Benchmark for CeOs4As12 (Im-3)

Band gap. Calculations give 0.00 eV with r2SCAN. Experiment gives 0.05 eV (optical gap, filled skutterudite, optical), 0.01 eV (filled skutterudite, single crystal, resistivity) and 0.005 eV (filled skutterudite, polycrystal, resistivity).